Simulation summary

We ran r²SCAN+rVV10 shifted to the HSE06 gap on Ba3SrCa2S6 (C2/m) and found that its static refractive index n(0) is 2.12, its high-frequency dielectric constant ε∞ is 4.50, its real part of the complex refractive index at 589 nm is 2.21, its optical birefringence (λ → ∞) is 0.010, its optical anisotropy Δn (589 nm) is 0.015 and its νd is 16.
When La2MnFeO6 (No. 2) is calculated with r²SCAN+U shifted to the HSE06 gap, the static refractive index n(0) is 2.62, the high-frequency dielectric constant ε∞ is 6.86, the real part of the complex refractive index at 589 nm is 3.68, the optical birefringence (λ → ∞) is 0.035, the optical anisotropy Δn (589 nm) is 0.292 and the direct absorption edge (α = 1 μm⁻¹) is 2.14 eV.